Calculated properties

We ran scalar-relativistic r²SCAN on an isolated pair of neutral P and Os atoms (lowest electronic state found, the interaction energy over the bare nuclei's repulsion) (remark: not checked against measurements; lacks spin-orbit coupling, which matters here) and found that its screening function at r = 1.5 Å is 0.000606, its screening function at r = 1.6 Å is 0.000153, its screening function at r = 1.8 Å is -0.000352 and its screening function at r = 2 Å is -0.000516.
When the Br–La pair (neutral atoms, isolated) (lowest-energy state found, ratio of the interatomic potential to the unscreened nuclear repulsion) is calculated with scalar-relativistic r²SCAN (remark: not checked against measurements), the screening function at r = 0.3 Å is 0.119, the screening function at r = 0.35 Å is 0.0943, the screening function at r = 0.4 Å is 0.0737, the screening function at r = 0.45 Å is 0.0587, the screening function at r = 0.5 Å is 0.0479 and the screening function at r = 0.6 Å is 0.0332.